First-principles data

Zn3AuInO5 (P3m1), (10-12) surface; r²SCAN; surface energy: 1.2 J/m2
Mn2FeOs (P4/mmm); r²SCAN; shear modulus: 75 GPa; Young's modulus: 193 GPa
rhombohedral HgSbSe (R-3m); r2SCAN+rVV10; shear modulus: 9 GPa; Young's modulus: 26 GPa
rhombohedral Sr₄Ru₂WO₁₂ (R-3); LDA+U; twist of the spin spiral, by the generalised Bloch theorem: 223 ° per nm
hexagonal BaFe₄O₇ (P6₃/m); r²SCAN; formation energy: -2.0 eV/atom
monoclinic PtSiO₄ (P2₁/c); r²SCAN; density: 8.60 g/cm³; energy above competing phases: 102 meV/atom; cohesive energy: 5.34 eV/atom
monoclinic ScSb₃Te₆ (P2₁/c); r2SCAN+rVV10; formation energy: -0.5 eV/atom
monoclinic MnScTiO₅ (P2₁/c); r2SCAN+U; formation energy: -3.1 eV/atom